Simulation summary

compound, symmetry, case, functional, remark, result
amorphous Ga-Zn oxide (Ga:Zn = 5:1), -, "Ga atom (bonded to 4 O; 3.59 Å from the defect) at an O vacancy holding one H (charge +1; as H on metal; the missing O was bonded to 3 Ga; nearest metals Ga at 2.0 Å, Ga at 2.4 Å, Ga at 2.5 Å, Ga at 3.1 Å and Zn at 3.5 Å)", LAK on r2SCAN geometries, such values missed their lab check; a learned potential made the glass, ⁷¹Ga NMR quadrupolar coupling parameter C_Q -16.9 MHz
low-density amorphous InGaZnO₄ (5.24 g/cm³), -, "O atom (of a hydroxyl; neighbours Ga at 1.89 Å (which has 4 O), Zn at 2.02 Å (4 O); H at 0.973 Å; 0.97 Å from the defect) at interstitial H (charge +1; as a hydroxyl; nearest metals Ga at 2.4 Å, Zn at 2.5 Å, Ga at 2.7 Å, Ga at 3.4 Å and Zn at 3.5 Å)", r²SCAN, such values missed their lab check; a learned potential made the glass, ¹⁷O NMR quadrupolar coupling parameter C_Q -6.72 MHz; quadrupolar asymmetry parameter η_Q 0.69
amorphous HfO₂ film surface with an areal OH density of 6.7/nm², -, "reaction O-H* + HfI4 → O-HfI3* + HI at a full inhibitor layer of butylphosphonic acid (bound by BuPO3H2 + OH* → PC4H10O3* + H2O; 3.3 per nm²), 1.19 nm² supercell", rev-vdW-DF2//r2SCAN+rVV10, "not checked against measurements; from a constrained structure, not a true saddle; one patch of a glass that a learned potential made; the true top may be higher", "TS energy relative to separated reactants 0.89 eV; ΔE‡ (from the adsorbed state) 1.42 eV; transition-state energy difference between the inhibited and uninhibited surfaces (inhibited − uninhibited, each at its best site) 2.61 eV"
bixbyite In2O3, Ia-3, "vanadium (V, which isn't a vacancy) on In's site, on the In site with 6 O neighbours at a mean 2.19 Å, net spin 0 μB at charge +2 and 1 μB at charge +1", r²SCAN, "such barriers missed their lab check, and real ones can be far lower", classical electron capture barrier at charge +2 from the configuration coordinate diagram 0.06 eV
amorphous In-Ga-Zn oxide (In:Ga:Zn = 4:2:3), -, "O atom (bonded to 2 In, 1 Ga and 1 Zn; 2.50 Å from the defect) at an O vacancy holding one H (charge -1; as H on metal; the missing O was bonded to 3 In and 1 Zn; nearest metals In at 2.2 Å, In at 2.2 Å, Zn at 2.3 Å, In at 2.3 Å and Ga at 3.2 Å)", r²SCAN, "such values missed their lab check; a learned potential made the glass; it may ionize in a larger cell; metals trap two of the electrons, and in HSE06 such forms are almost never as stable as charge +1", ¹⁷O NMR quadrupolar coupling parameter C_Q -2.51 MHz; quadrupolar asymmetry parameter η_Q 0.86
an isolated pair of neutral V and Te atoms, -, "lowest electronic state found, classical scattering by the repulsive part of the potential, V striking Te at rest, by laboratory energy", scalar-relativistic r2SCAN, not checked against measurements, nuclear stopping cross section at 140 eV 267 eV Å²; nuclear stopping cross section at 420 eV 491 eV Å²; nuclear stopping cross section at 1399 eV 840 eV Å²; nuclear stopping cross section at 4198 eV 1300 eV Å²
C, Fd-3m, "Frank partial of interstitial type, Burgers vector 1/3⟨111⟩, line along ⟨110⟩, fault plane (111), core structure: 5/7 ring, with every atom fourfold, dipole array with cores 13 Å apart", r²SCAN, the same calculation in HSE06 missed its lab check, "E_HOMO − E_VBM(bulk), with bulk E_g = 4.38 eV 0.14 eV; lowest unoccupied level relative to the bulk VBM (bulk band gap 4.38 eV) 3.30 eV"
Ag (silver), Fm3̄m, "type-B ledge (close-packed, with a triangular microfacet as its riser) on the (111)-oriented surface, unreconstructed monatomic step, vicinal (775) surface, terrace width 15.7 Å, averaged over Ag atoms with coordination number 9 (cutoff 3.44 Å)", PBEsol, -, outward displacement from the bulk position normal to the vicinal surface -0.03 Å; average bond length change relative to bulk -0.5 %; occupied d-band center relative to the Fermi level -4.15 eV
ZrO2, Pca21, Ce on Zr's site, r²SCAN, this charge state isn't settled, Bader charge on Ce for defect charge state q = -3 2.05 e
amorphous oxide with a metal composition of In:Ga:Zn = 3:1:1, -, "In atom (bonded to 5 O; 3.90 Å from the defect) at interstitial H (charge -1; as H on metal; nearest metals In at 1.8 Å, Ga at 1.9 Å, In at 2.8 Å, In at 3.0 Å and In at 3.2 Å)", r²SCAN, "such values missed their lab check, which had only other elements; a learned potential made the glass; usually not the lowest form at this charge; the sign means little, as η is near 1", QCC C_Q for In-115 -191 MHz; quadrupolar asymmetry parameter η_Q 0.94
α-cristobalite SiO2(101) with 4.9 single silanols per nm², -, "ordered monolayer of the silanetriol C7H10O3Si (O-H* + R-Si(OH)3 → O-Si(OH)2R* + H2O, R = benzyl), 2.45 molecules per nm², 1 per cell", r2SCAN+rVV10 on rev-vdW-DF2 geometries, this kind of calculation missed its lab check; such changes were mostly too negative; the silanes aren't cross-linked, coating-induced work function change Δφ from the vacuum level shift under flat-band conditions -1.13 eV
gas-phase reaction [GaH2(OMe)]2 → 2 GaH2(OMe), -, -, a collision-limit estimate on PBE0-D3(BJ), not checked against measurements, upper limit of log10 k∞ (k∞ in s⁻¹) at 200 °C -0.7; upper limit of log10 k∞ (k∞ in s⁻¹) at 300 °C 2.8; upper limit of log10 k∞ (k∞ in s⁻¹) at 400 °C 5.2